[ωB97M-V//ωB97X-D3(BJ)] gas-phase dissociative ionization e⁻ + CH2NMe2 → CH3N(CH)CH3⁺ + H + 2 e⁻, parent molecule: dimethylaminomethyl radical (remark: not checked against measurements): thermochemical threshold E_th(0 K) = 10.50 eV
[B2GP-PLYP-D3(BJ)//ωB97X-D3(BJ)] the gas-phase dissociative ionization e⁻ + AlH(OSiMe3) → AlH⁺ + OSiMe3 + 2 e⁻ (remark: not checked against measurements): thermochemical threshold E_th(0 K) = 12.52 eV
[CCSD(T)//ωB97X-D3(BJ)] gas-phase DEA reaction TiOF₂ + e⁻ → TiF₂ + O⁻ (remark: not checked against measurements; some of this molecule's thresholds have a large triples correction): thermochemical threshold E_th(0 K) = 5.61 eV
[ωB97M-V//ωB97X-D3(BJ)] gas-phase dissociative ionization e⁻ + AsH2(NHMe) → AsH(NHMe) + H⁺ + 2 e⁻ (remark: not checked against measurements): thermochemical threshold E_th(0 K) = 16.33 eV
[ωB97M-V//ωB97X-D3(BJ)] gas-phase EI fragmentation of Sr(allyl) giving [allyl]⁺ + Sr + 2e⁻ (remark: not checked against measurements): thermochemical threshold E_th(0 K) = 9.46 eV
[ωB97M-V//ωB97X-D3(BJ)] the gas-phase dissociative ionization e⁻ + SbOF3 → SbOF2⁺ + F + 2 e⁻ (remark: not checked against measurements; unsure, as CCSD(T) disagrees; a ground state's spin is unsure): thermochemical threshold E_th(0 K) = 14.67 eV
[ωB97M-V//ωB97X-D3(BJ)] electron-induced heterolysis TiF(OH) → TiF⁺ + OH⁻ in the gas phase (remark: not checked against measurements): thermochemical threshold E_th(0 K) = 10.31 eV
[r2SCAN-D4//ωB97X-D3(BJ)] dissociative electron attachment to gas-phase IrH₃ yielding IrH₂⁻ + H (remark: not checked against measurements; a ground state's spin is unsure): thermochemical threshold E_th(0 K) = 2.29 eV
[ωB97M-V//ωB97X-D3(BJ)] gas-phase dissociative electron attachment e⁻ + GeCl3(dmp) → GeCl2(dmp) + Cl⁻, dmp: 3-dimethylaminopropyl (remark: not checked against measurements): thermochemical threshold E_th(0 K) = 0.19 eV
[r2SCAN-D4//ωB97X-D3(BJ)] dissociative ionization of gaseous LuH by electron impact to form Lu⁺ + H + 2 e⁻ (remark: not checked against measurements): thermochemical threshold E_th(0 K) = 8.79 eV
[r2SCAN-D4//ωB97X-D3(BJ)] gas-phase electron-impact dissociative ionization SiF₂(OH)₂ + e⁻ → F⁺ + SiF(OH)₂ + 2e⁻ (remark: not checked against measurements): thermochemical threshold E_th(0 K) = 24.38 eV
[B2GP-PLYP-D3(BJ)//ωB97X-D3(BJ)] dissociative ionization of gas-phase SbH₂Br by electron impact to give SbHBr⁺ + H + 2e⁻ (remark: not checked against measurements): thermochemical threshold E_th(0 K) = 10.87 eV
[ωB97M-V//ωB97X-D3(BJ)] gas-phase dissociative electron attachment e⁻ + PMe3 → PMe2⁻ + CH3 (remark: not checked against measurements): thermochemical threshold E_th(0 K) = 2.55 eV
[ωB97M-V//ωB97X-D3(BJ)] gas-phase ion-pair formation e⁻ + SiH2(vinyl) → SiH2⁻ + C2H3⁺ + e⁻ (remark: not checked against measurements): thermochemical threshold E_th(0 K) = 10.57 eV
[B2GP-PLYP-D3(BJ)//ωB97X-D3(BJ)] the gas-phase dissociative electron attachment e⁻ + i-C3F7CN → CF3CFCN⁻ + CF3, parent molecule: heptafluoroisobutyronitrile (remark: not checked against measurements): thermochemical threshold E_th(0 K) = 0.71 eV
[ωB97M-V//ωB97X-D3(BJ)] dissociative electron ionisation of isolated Cu(NH₂) (products: Cu⁺, NH₂, 2 e⁻) (remark: not checked against measurements): thermochemical threshold E_th(0 K) = 10.27 eV